DFT results

r2SCAN run on Zr2Zn2Sn [P63/mmc] finished: V/N = 21 A^3/atom
r2SCAN run on Hf1 N4 O4 Sc7 [R-3m] finished: V/N = 11 A^3/atom